Rb₄Au₂O in P-1, triclinic, Sr on the Rb site (SrRb) (16-fold site), site fraction 1/20 by r2SCAN+D3(BJ)-ATM -> computed largest gap near EF 0.723 eV, computed energy gap between occupied and unoccupied states 0.000 eV
Na4InBr5 in I4/m, (001) surface, 12.2 Å film by N12 (remark: doubtful: it includes the strain energy of another functional's geometry) -> surface energy 0.04 J/m²
Ir₂InO₆(11-20) in P-31m, trigonal, film thickness 5.1 Å by HISS (remark: doubtful: this k-mesh is coarse for a metal) -> electron affinity 5.74 eV
MgTi2Ga2 in P4/mbm, (100) surface, 10.4 Å film by SevenNet-0 (machine-learned potential) -> surface energy 1.58 J/m²
Ti₃AuH₃ in Pm-3n, cubic, neutral Ti-on-Au antisite (TiAu), 28-atom simulation cell by v2-sregTM -> electronic DOS in a window of about ±0.4 eV centered on the Fermi energy 0.521 states/eV per atom
Pb₂HfRuO₆ in I4/m, tetragonal by TM -> electronic DOS in a window of about ±0.2 eV centered on the Fermi energy 0.296 states/eV per atom, spin polarisation of the electronic states near the Fermi level -99.71 %, maximum spin magnetic moment on a single atom 1.362 Bohr magnetons
Ti3Nb2Al2 in R-3m, neutral Nb-on-Ti antisite (next to 6 Al, 2 Nb and 6 Ti), 28-atom cell by PBEsol -> electronic DOS in a window of about ±0.4 eV centered on the Fermi energy 1.061 states/eV per atom
MgCd₃HgSeTe₄ in Cm, monoclinic by MACE-MPA-0+D3(BJ) (machine-learned potential) -> Voigt–Reuss–Hill shear modulus 11.51 GPa, aggregate Young's modulus Y (VRH) 31.45 GPa, highest Γ-point phonon frequency of the simulation cell 249.8 1/cm, formation energy referenced to the Imm2 phases of Cd₄HgSeTe₄ and Mg₄HgSeTe₄ 9.703 meV atom⁻¹, Hill-averaged Poisson ratio 0.365, vL (polycrystal) 3.087 km/s